{"formula": "amorphous multicomponent oxide with In, Ga and Zn cations in a mole ratio of 2:1:3", "case": "Zn atom (bonded to 4 O; 3.79 Å from the defect) at an O vacancy (charge 0; the missing O was bonded to 1 In, 1 Ga and 2 Zn; nearest metals Zn at 1.6 Å, Zn at 1.6 Å, In at 2.0 Å, Ga at 2.3 Å and Zn at 3.3 Å)", "xc": "LAK on r2SCAN geometries", "remark": "such values missed their lab check; a learned potential made the glass", "zinc-67 quadrupolar coupling C_Q [MHz]": 19.5}
{"formula": "OH on GaN(10-10) with every surface Ga bonded to one F and every surface N bonded to one H", "case": "intact molecule, surface coverage 1.01 nm^-2", "xc": "HSE06-D3//r2SCAN+rVV10", "remark": "not checked against measurements; a bond of the surface opens", "ΔE_ads (negative means binding) [eV]": -0.41}
{"formula": "gas-phase dissociative ionization e⁻ + TeCl(NMe2) → TeCl + NMe2⁺ (rearranged) + 2 e⁻", "xc": "B2GP-PLYP-D3(BJ)//ωB97X-D3(BJ)", "remark": "not checked against measurements", "thermodynamic threshold (T = 0 K) [eV]": 7.74}
{"formula": "bare Cu(111) slab", "case": "C atom (in C6H14N; bonded to 3 H and C; one of 4 alike) of the adsorbed product of the step SiH3(NiPr2) → SiH3* + NiPr2*, at a coverage of 1.14/nm²", "xc": "RPBE ΔSCF on r2SCAN+rVV10 geometries", "remark": "its lab check passed, but had no case like this; the product may have lower forms", "binding energy of the C 1s photoemission line (zero at the Fermi level, calibrated using one measured line) [eV]": 284.31}
{"formula": "HfB₂", "sg": "P6/mmm", "case": "Zr-for-Hf substitution, element-rich limits at μi = μi(pure element) or where a vacancy formation energy reaches zero, other compounds neglected", "xc": "optB86b-vdW on r2SCAN geometries", "remark": "not checked against measurements; may not be converged with the cell's size", "heat of solution of bulk zirconium at the Hf-rich limit [eV]": -0.03, "heat of solution of bulk zirconium at the B-rich limit [eV]": -3.15}
{"formula": "planar-constrained hexagonal h-AlN with 33.3% of the cations replaced by Y", "case": "in-plane cell vectors of the wurtzite phase's (0001) plane scaled by +3% biaxial strain, one special quasi-random Al₃₂Y₁₆N₄₈ cell", "xc": "PBEsol", "remark": "not checked against measurements", "ΔE vs. wurtzite film [meV per formula unit]": 155.8}
{"formula": "bare tetragonal SrTiO3(001), TiO2-ended", "case": "ordered monolayer of the phosphonic acid C18H39O3P (R-PO(OH)2 → RPO3H* + H*, R = octadecyl, H* on a surface anion)", "xc": "r2SCAN+rVV10 on rev-vdW-DF2 geometries", "remark": "not checked against measurements; a small difference, which magnifies errors", "reaction energy per additional molecule as coverage goes from 2.20 to 3.30 nm⁻² (negative if favourable) [eV]": -5.6, "reaction energy per additional molecule as coverage goes from 3.30 to 4.95 nm⁻² (negative if favourable) [eV]": -2.6}
{"formula": "amorphous multicomponent oxide with In, Ga and Zn cations in a mole ratio of 2:1:1", "case": "Zn atom (bonded to 6 O; 3.53 Å from the defect) at interstitial H (charge -1; as a hydroxyl; nearest metals Ga at 2.2 Å, Zn at 2.3 Å, In at 2.4 Å, In at 3.0 Å and In at 3.0 Å)", "xc": "r²SCAN", "remark": "such values missed their lab check; a learned potential made the glass; it may ionize in a larger cell; metals trap two of the electrons, and in HSE06 such forms are almost never as stable as charge +1", "zinc-67 quadrupolar coupling C_Q [MHz]": 10.1, "quadrupolar asymmetry parameter ηQ": 0.67}
{"formula": "monoclinic HfO₂", "sg": "P2₁/c", "case": "F-for-O substitution next to a Sr-for-Hf substitution, charge 0, spin 1/2, on the O site with 3 Hf at a mean 2.08 Å, about C1 symmetry, nucleus: Hf with 7 O at 1.97 to 2.32 Å, 2.1 Å from the atom with the most spin", "xc": "DD-PBE0 on HSE06 geometries", "remark": "this charge is never the stable one; the isotropic part lacks core polarization", "¹⁷⁷Hf Fermi contact hyperfine interaction [MHz]": -22.4, "axial part (A∥ − A_iso)/2 of the ¹⁷⁷Hf hyperfine tensor [MHz]": -1.09}
{"formula": "Ga–N bond cleavage in GaF₂(H₂O)-NHGa(OH)₂(H₂O) (a cluster model of GaN) by F⁻ in aqueous solution", "case": "explicit solvation by 3 further H2O, 1 mol dm⁻³ etchant, mechanism in which the metal first coordinates the new ligand", "xc": "PBE0-D3(BJ)/SMD//B3LYP-D4", "remark": "this method missed its lab check; includes the metal's uptake of water; the metal may hold too few waters; forms with a further bridge, which can be much lower, were left out", "ΔGRC relative to isolated reactants (T = 25 °C) [kJ mol⁻¹]": 1.0, "ΔG of TS1 for Ga-F bond formation at 25 °C with respect to the separate reactants [kJ mol⁻¹]": 3.9, "ΔG(INT) relative to isolated reactants (bond unbroken, new metal-bound group other than H₂O, T = 25 °C) [kJ mol⁻¹]": -5.2, "G_rel(TS2) at 25 °C (Ga–N bond rupture, isolated reactants = 0) [kJ mol⁻¹]": 43.8, "product-complex free energy at 25 °C, referenced to the free reactants [kJ mol⁻¹]": -29.6}
{"formula": "OH-terminated α-cristobalite SiO₂(101) with 4.9 single Si-OH groups per nm²", "case": "band of the Si-O stretch of O bonded to Si and Y (the lower in wavenumber of 2 such; one mode per cell) at the reacting site after the step Y-O-H* + HfCl4 → Y-O-HfCl3* + HCl (earlier: YCp3 binds at O-H and loses Cp as CpH, then H2O replaces the grafted group's Cp with OH, releasing CpH (twice)), 1.6 nm² supercell", "xc": "PBEsol", "remark": "another conformer than in r2SCAN+rVV10; one OH had gained or lost an atom beforehand, which the equation doesn't show; the product may have lower forms", "mean length of the bonds involved in the stretch [Å]": 1.596}
{"formula": "vacancy-compensated P21/c HfO₂ with 12.5 cation% La and 3.12% of the O sites empty (dopants filling adjacent cation layers in sequence, layer normal along c of the polar phase)", "case": "σ = 0, Hf₂₈La₄O₆₂ supercell", "xc": "HSE06 on r2SCAN+rVV10 geometries", "remark": "not checked against measurements; the polar phase is strongly distorted", "highest occupied level relative to that of the polar Pca2_1 phase, aligned at the anions [eV]": -0.10, "conduction band minimum relative to that of the polar Pca21 phase (aligned at the anions) [eV]": 0.22}